O_i in low-density a-InGaZnO$_{4}$ (ρ = 5.53 g/cm³), site relaxing to an O–O peroxide dimer in the 0 charge state, with neighbors Ga at 1.87 Å and Zn at 1.95 Å on one end, two Zn at 1.96 and 2.19 Å on the other by DD-PBE0 (remark: a learned potential made the glass; not checked against measurements, and a related check on crystals missed; a single hole may be bound too weakly; one site in one model) => (-/2-) defect level below the bottom of the conduction band 1.34 eV, (-/2-) defect level above the top of the valence band 2.38 eV